Calculated properties

We ran PET-OMAD-S (machine-learned potential) on AgHg2ScSe2S2 (P1) and found that its Voigt–Reuss–Hill shear modulus is 10.30 GPa, its VRH-averaged elastic modulus E is 28.69 GPa, its Hill-averaged Poisson ratio is 0.393, its longitudinal sound speed in the polycrystalline material is 3.053 km s⁻¹, its S-wave velocity of the polycrystalline material is 1.282 km s⁻¹ and its Debye temperature from elastic constants is 146.2 K.